## Al2O3 [C2/m]
r²SCAN results
bulk modulus: 117 GPa
measured: Al2O3 (R-3c): bulk modulus 250 GPa (ceramic, hot-pressed, density 3.92 g/cm3, ultrasonic velocity)

## Mg2ZnF6 [P42/mnm], temperature: 300
Boltzmann equation in PET-MAD, on a structure that the potential relaxed and DFT didn't results
share of the lattice thermal conductivity that is tunnelling between modes at 300 K by the Boltzmann equation in a learned potential: 7.89 %
share of the heat-carrying phonons' scattering that is by four-phonon collisions at 300 K by the Boltzmann equation in a learned potential: 7.9 %
free path beyond which half of the heat is carried at 300 K by the Boltzmann equation in a learned potential: 20.4 nm
lattice thermal conductivity along a at 300 K by the Boltzmann equation in a learned potential: 8.30 W/(m K)
lattice thermal conductivity along b at 300 K by the Boltzmann equation in a learned potential: 8.30 W/(m K)
lattice thermal conductivity along c at 300 K by the Boltzmann equation in a learned potential: 10.41 W/(m K)

## Ta3V6WGe2 [P3m1]
GGA-PBEsol results
magnetic moment: 0.00 μB/atom

## Ga3Pd5Y2 [Cmc21]
r²SCAN results
density: 8.77 g/cm³
energy above competing phases: 37 meV/atom
cohesive energy: 4.57 eV/atom
states at Fermi level: 0.40 per eV per atom